NbN (space group P-62m), Ta substituting for Nb (3-fold site), 1 in 18 | OFR2 | mean density of states in a window of roughly ±0.4 eV centred on E$_{F}$ 0.153 states/eV per atom
Pt$_{9}$In$_{2}$Bi (space group P4/mmm, #123), $\mathrm{As_{Bi}}$, 1 in 4 | DFT-r2SCAN | mean density of states in a window of roughly ±0.4 eV centred on E$_{F}$ 0.480 states/eV per atom
SrY$_{2}$S$_{3}$ (space group P-3m1, #164), $\mathrm{Se_{S}}$ (next to 6 Y), 1 in 12 | vdW-DF3-opt2 (remark: doubtful: it includes the strain energy of another functional's geometry) | ΔE$_{sub}$ 0.74 eV
Mn3Ga2Al (space group Cmmm), (100) surface, 7.6 Å film | DFT-HSE06 (remark: doubtful) | mean density of states in a window of roughly ±0.2 eV centred on E$_{F}$ 0.306 states/eV per atom | spin polarisation near the Fermi level -32.76 %
Ca2PdAl3 (space group R-3m), neutral Al vacancy, 24-atom cell | DFT-HSE06 | mean density of states in a window of roughly ±0.4 eV centred on E$_{F}$ 0.393 states/eV per atom
CaGa2SiN4 (space group I-42m), (100) surface, 9.8 Å film | DFT-PBEsol | electron affinity (EA) 4.85 eV
Ru$_{3}$NiAl$_{4}$ (space group I4/mmm, #139) | DFT-PBEsol (remark: doubtful) | mean density of states in a window of roughly ±0.4 eV centred on E$_{F}$ 0.470 states/eV per atom
NbNO (space group C2/m, #12) | DFT-PBEsol | enthalpy of formation -1.84 eV atom⁻¹
ruthenia (RuO$_{2}$) (space group Pa-3, #205), $\mathrm{Ni_{Ru}}$, 1 in 16 | AM05 | mean density of states in a window of roughly ±0.4 eV centred on E$_{F}$ 0.538 states/eV per atom
Ti2V2Ir (space group I4/mmm) | DFT-PBEsol | mean density of states in a window of roughly ±0.2 eV centred on E$_{F}$ 0.995 states/eV per atom | Hill shear modulus 80.50 GPa | E$_{Hill}$ 212.5 GPa | single-crystal elastic constant C11 311.1 GPa | single-crystal elastic constant C12 119.5 GPa | single-crystal elastic constant C13 149.6 GPa
ε-indium(II) selenide, vanadium on the selenium site (site 1 of 2), 1 in 16 | r2SCAN+rVV10 | ΔE$_{sub}$ 3.62 eV
Zr$_{5}$Co$_{2}$Ga (space group I4/mcm, #140), $\mathrm{Sn_{Ga}}$, 1 in 4 | DFT-r2SCAN | mean density of states in a window of roughly ±0.4 eV centred on E$_{F}$ 1.023 states/eV per atom
EuCuOSe (space group P4/nmm), (100) surface, 3.9 Å film | BEEF-vdW (remark: doubtful: it includes the strain energy of another functional's geometry) | specific surface energy 0.53 J/m^2
ilmenite CdSnO3 (space group R-3), Bi substituting for Sn, 1 in 8 | LMBJ | M$_{tot}$ per cell 1 μB | maximum atom-resolved spin moment 0.179 μB
lead hafnium oxide (PbHfO$_{3}$) (space group P2$_{1}$/m, #11), (010) face, 8.6 Å film | LAK (remark: doubtful: it includes the strain energy of another functional's geometry) | specific surface energy 0.82 J/m^2
Ni$_{2}$PTe$_{2}$ (space group P6$_{3}$/mmc, #194), 2D form, 3 layers | r2SCAN+rVV10 | E$_{vac}$ − E$_{F}$ 4.51 eV
Na$_{4}$BaAs$_{2}$ (space group R-3m, #166), neutral $\mathrm{Vac_{Na}}$ (11-fold site), 28-atom cell | DFT-HSE06 | calculated largest eigenvalue gap in the neighborhood of the Fermi level 1.214 eV | calculated energy of the lowest unoccupied state relative to the highest occupied state 0.000 eV
ordered Mg$_{0.2}$Cd$_{0.4}$Zn$_{0.4}$O (space group Cm, #8) | DFT-HSE06 | calculated largest eigenvalue gap in the neighborhood of the Fermi level 1.974 eV | calculated energy of the lowest unoccupied state relative to the highest occupied state 1.974 eV
carborundum (SiC) (space group R3m, #160), 2D form, 3 layers | r2SCAN+rVV10 | calculated lowest direct bandgap 2.091 eV [measured: bulk SiC (3C, F-43m): smallest direct gap 6.0 eV (298 K)]
VGe2 (space group I4/mmm), (100) surface, 6.5 Å film | HSEsol | calculated energy gap 0.00 eV
Cu6AuSn (space group P-6m2) | DFT-HSE06 | mean density of states in a window of roughly ±0.4 eV centred on E$_{F}$ 0.246 states/eV per atom
Cs4Li4Se3S (space group Cm) | AM05 (remark: doubtful: it includes the strain energy of another functional's geometry) | enthalpy of formation -1.00 eV atom⁻¹
TiNb$_{2}$Mn$_{3}$(110) (space group P4/mmm, #123), 6.4 Å film | mBEEF (remark: doubtful) | total magnetic moment per atom 0.66 μB per atom
NbMnCoGa(110) (space group F-43m, #216), 10.4 Å film | MACE-MPA-0 (machine-learned potential) | specific surface energy 1.74 J/m^2